Simulation summary

BiMnCaSrO6 (Cm, No. 8) by MACE-MPA-0 (machine-learned potential) -> highest zone-centre vibration of the computed cell 450.5 cm⁻¹, energy of mixing from Ca2MnBiO6 and Sr2MnBiO6 in the C2/m structure 7.797 meV/atom
rhombohedral ordered BaIn$_{0.5}$Ga$_{1.5}$O$_4$ (No. 166) by MACE-MPA-0 (machine-learned potential) -> highest zone-centre vibration of the computed cell 616.3 cm⁻¹
tetragonal Ag$_2$Cl$_3$Cs$_3$I$_2$ (No. 139) by PET-OMat-S (machine-learned potential) -> highest zone-centre vibration of the computed cell 216.2 cm⁻¹
monoclinic Au$_3$In$_3$S$_3$SeTe$_2$ (No. 8) by PET-OMat-S (machine-learned potential) -> highest zone-centre vibration of the computed cell 211.0 cm⁻¹, energy of mixing from AuInSTe and AuInSSe in the R3m structure 0.465 meV/atom